DFT results

Formula & Case & Theory & Remark & Reaction energy of ligand uptake [eV] \\
\hline
CoCl$_{2}$(10$\bar{1}$4) surface & reaction Co(OCH3)* + Cl* + CH3OH(g) → Co(OCH3)2* + HCl(g) at a top Co atom (originally bonded to 5 Cl), 1.49 nm² surface cell & rev-vdW-DF2//r2SCAN+rVV10 & not checked against measurements & 0.29 \\
fluorinated wurtzite ZnO(10$\bar{1}$0) with 11.9 F/nm² & reaction Zn(OiPr)* + F* + iPrOH(g) → Zn(OiPr)2* + HF(g) at a top Zn atom (originally bonded to 4 F and 1 O), 1.34 nm² surface cell & HSE06-D3(BJ)//r2SCAN+rVV10 & not checked against measurements; the surface is metastable, as it has a lower form & -0.03 \\
β-ZrF$_{4}$(100) carrying one extra ZrF$_{4}$ formula unit & reaction Zr(CH3)3* + F* + Al(CH3)3(g) → Zr(CH3)4* + AlF(CH3)2(g) at the added Zr atom (originally bonded to 6 F), 1.54 nm² surface cell & RPBE//r2SCAN+rVV10 & not checked against measurements & 0.69 \\
CuI(110) surface & reaction Cu* + I* + HNMe2(g) → Cu(NMe2)* + HI(g) at a top Cu atom (originally bonded to 3 I), 1.52 nm² surface cell & rev-vdW-DF2//r2SCAN+rVV10 & not checked against measurements; includes a rearrangement of the surface & 1.32 \\
fluorinated anatase TiO$_{2}$(101), with 10.3 F per nm² & reaction TiCl3* + F* + SiCl4(g) → TiCl4* + SiFCl3(g) at a top Ti atom (originally bonded to 4 O and 2 F), 1.16 nm² surface cell & r2SCAN+rVV10 & not checked against measurements; a state may be metastable & -0.22 \\
fluorinated β-Ga$_{2}$O$_{3}$(010) with 11.6 F/nm² & reaction Ga* + F* + SiI4(g) → GaI* + SiFI3(g) at a top Ga atom (originally bonded to 3 F and 2 O), 1.37 nm² surface cell & r2SCAN+rVV10 & not checked against measurements; the surface is metastable, as it has a lower form & -1.31 \\
amorphous AlOF & reaction AlCl* + F* + HCl(g) → AlCl2* + HF(g) at a top Al atom (originally bonded to 4 F and 2 O), in a rebuilt form of the surface, 1.39 nm² cell & ωB97M-V//r2SCAN+rVV10 & not checked against measurements; a state may be metastable; one site of one small amorphous model & 0.40 \\
amorphous SiO2 with 4.1 F per nm² & reaction Si* + F* + SiI4(g) → SiI* + SiFI3(g) at a top Si atom (originally bonded to 3 O and 1 F), 1.45 nm² cell & rev-vdW-DF2//r2SCAN+rVV10 & not checked against measurements; one patch of a glass that a learned potential made & 0.24 \\